{"compound": "3C-SiC", "space_group": "F-43m", "system": "W on Si's site, 3C polytype, charge 0, spin 1, about Td symmetry, nucleus: Si with 4 C at 1.87 to 1.89 Å, 3.12 Å from the atom with the most spin, mean of 12 alike", "method": "r²SCAN on HSE06 geometries", "net unpaired spin inside the atomic Voronoi polyhedron [electrons]": 0.023}
{"compound": "monoclinic HfO2", "space_group": "P21/c", "system": "Nb on Hf's site next to a vacancy of O, charge -1, spin 1, on the O site with 4 Hf at a mean 2.20 Å, about C1 symmetry, nucleus: Hf with 6 O at 2.07 to 2.20 Å, 3.27 Å from the atom with the most spin", "method": "HSE06", "net unpaired spin inside the atomic Voronoi polyhedron [electrons]": 0.036, "PAW-sphere p spin population of the atom [electrons]": 0.001, "Nd↑ − Nd↓ in the atom's PAW sphere [electrons]": 0.028}